Computed values

hybrid DFT (HSE06) predicts that Pt on Dy's site in Dy2O3 [Ia-3] (on the 24d site with 6 O neighbours at a mean 2.28 Å) (remark: spin-orbit coupling matters here, and is left out; less sure for a partly filled d or f shell; a charge may not be stable; the carriers may be the host's own; the host's gap may be too narrow) has a (+3/+2) thermodynamic transition level above the valence band edge of 0.07 eV and a (+3/+2) thermodynamic transition level below the conduction band edge of 5.39 eV. hybrid DFT (HSE06) predicts that an As vacancy near the interface of HfO2 on GaAs(110) (7.1 Å into the GaAs from interface 1, the upper (110) face of GaAs against HfO2, at a site bonded to 4 Ga) (remark: one site in one model) has a net spin moment of the cell at charge -1 of 0.00 μB and a shortest Ga-Ga distance across the vacancy in charge state -1 of 2.76 Å. hybrid DFT (HSE06) predicts that a Co atom occupying an Al lattice site (Co$_\text{Al}$) in alpha-Al$_{2}$O$_{3}$ [R-3c] (charge -2, spin 1, about C3 symmetry, nucleus: Co with 6 O at 2.04 to 2.18 Å, part of the defect and with the most spin) (remark: transition-metal guests' couplings missed their lab check; the orbital term is left out, and may be large) has a one-third of the trace of the ⁵⁹Co hyperfine tensor of -183 MHz and a ⁵⁹Co dipolar hyperfine term A$_{dip}$ (A$_{∥}$ = A$_{iso}$ + 2A_dip) of -4.26 MHz. PBEsol with a finer k-mesh on r²SCAN+rVV10 geometries predicts that a shorted capacitor of polar (Pca21) ZrO2 (111) between Ru(0001) electrodes (6 cation planes thick, hcp Ru strained to fit the film, abrupt single-domain model, polarization counted from cubic fluorite, with 1/2 H added for each outermost cation at its top interface, at the top electrode) (remark: the same calculation in r2SCAN+rVV10 missed its lab check; includes any change in the interface's bonding) has a Φ$_{n}$(P away from electrode) − Φ$_{n}$(P toward electrode) of -0.03 eV.